Calculated properties

WC gives orthorhombic Mg3S2Se (Immm) a calculated band gap of 2.27 eV.

r2SCAN gives a Ge-on-P substitution in orthorhombic NaP2S6Sc (Fdd2) (25% Ge-doped) (remark: doubtful) a total magnetic moment per cell of 0.333 Bohr magnetons and a maximum atom-resolved spin moment of 0.053 Bohr magnetons.